Crystal  Symmetry  System  Functional  Result
cubic GaP  F-43m, no. 216  Ga-site Cu in the core of the 30° Ga-core Shockley partial, Burgers vector 1/6⟨112⟩, line along ⟨110⟩, glide plane (111), core structure: glide set, with its core atoms paired along the line, one defect per 15.4 Å of line  DFT (r2SCAN)  shortest bond length of Cu at the dislocation core in the 0 charge state 2.19 angstrom; Löwdin charge on Cu at the dislocation core in charge state 0 0.71 e; distance of the lowest-energy site from the dislocation core centre, charge state 0 0.8 angstrom; excess Voronoi volume of its most stable site in the clean dislocation core, for charge state 0 1.9 %
cubic GaAs  F-43m, no. 216  Cu on Ga's site at the As core of the perfect 60° dislocation, Burgers vector 1/2⟨110⟩, line along ⟨110⟩, glide plane (111), core structure: glide set, with a 5/7 ring and a single period, one defect per 16.0 Å of line  DFT (r2SCAN)  distance between copper and its closest atom in the bulk, charge -2 2.35 angstrom; Lowdin charge of Cu, bulk defect in charge state -2 0.74 e
GaN  P63mc  Cu on Ga's site at the perfect basal screw dislocation, Burgers vector 1/3⟨11-20⟩, line along ⟨11-20⟩, core structure: shuffle set, in the middle of a six-membered ring, one defect per 12.7 Å of line  DFT (r2SCAN)  distance between copper and its closest atom in the bulk, charge -1 1.96 angstrom; Lowdin charge of Cu, bulk defect in charge state -1 1.22 e; Hirshfeld μ(Cu), bulk site, charge state -1 0.61 μ_B